Computed values

With r2SCAN on HSE06 geometries, we obtain for the manganese-hydrogen pair (Mn_Ga–H_i) in GaN (charge 0, spin 5/2, about C3v symmetry, nucleus: Ga with 4 N at 1.93 to 2.00 Å, 2.73 Å from the atom with the most spin, mean of 3 alike) a ⁶⁹Ga quadrupolar coupling constant C_Q of 11.4 MHz and a spin density integrated over the atom's Voronoi cell of 0.006 electrons.